compound & space group & case & functional & remark & result \\
\hline
rock-salt scandium monosulfide & Fm-3m, No. 225 & - & SCAN & - & average DOS within approximately ±0.2 eV of the Fermi level 0.513 states/eV per atom; average band velocity magnitude at EF 7.543 10⁵ m/s \\
W3MoS4Se4 & P-6m2, No. 187 & - & DFT (LDA) & - & theoretical E_gap 0.56 eV \\
platinum manganese selenide (Pt2MnSe3) & P-3m1, No. 164 & - & DFT (PBEsol) & - & V/N 19.1 Å3/atom \\
TaNbP2 & C2/m & - & MACE-MPA-0 (machine-learned potential) & without LO-TO splitting & top zone-centre optical mode 422 cm-1 \\
barium zirconium titanium oxide (Ba2ZrTiO6) & Fm-3m, No. 225 & -1% biaxial strain in the (001) plane & HSE03 & - & theoretical smallest direct gap 3.677 eV \\
LiSbTe2 & R-3m, No. 166 & - & HSE06@PBE & - & theoretical E_gap 1.07 eV \\
intermetallic ThNi4Al8 & I4/mmm, No. 139 & - & AM05 & - & average DOS within approximately ±0.4 eV of the Fermi level 0.383 states/eV per atom \\
terbium tin arsenide (TbSnAs) & P-6m2, No. 187 & - & DFT (PBEsol) & - & heat of formation -0.56 eV per atom \\
barium strontium zirconium oxide (BaSrZr2O6) & Imm2, No. 44 & - & MACE-MPA-0+D3(BJ) (machine-learned potential) & - & lowest q = 0 optical phonon frequency ν_opt (minus sign if imaginary) -34.52 cm-1 \\
Mg3Zn4S3Se4 & Imm2, No. 44 & -3% biaxial strain in the (001) plane & DFT (PBEsol) & - & reciprocal of the direction-averaged inverse hole effective mass 0.437 m_0; energy difference ΔE with respect to the unstrained lattice 9.290 meV per atom; average in-plane stress (tensile positive) -2.215 GPa \\
PdCo2NiO4 & P2/m & - & DFT (PBE) & - & lattice constant a 4.920 Å; b lattice parameter 2.844 Å; c 6.020 Å; density 7.108 g/cc; mean nearest-neighbour distance 1.887 Å; conventional unit-cell parameter β 105.7 degrees \\
sodium silver iron oxide (Na2AgFeO3) & P21/c, No. 14 & - & PBE+U & - & heat of formation -1.41 eV per atom \\